formula & system & theory & remark & ΔEr averaged over coverage from 0 to this value [eV] \\
\hline
previously adsorbate-free noncrystalline Al2O3 surface in which 0.9 oxygen atoms per nm² have been exchanged for sulfur & reaction O(surface) + H2S(g) → S(surface) + H2O(g), lateral cell area of 1.11 nm² & rev-vdW-DF2//r²SCAN+rVV10 & not checked against measurements; one patch of a glass that a learned potential made & 0.21 \\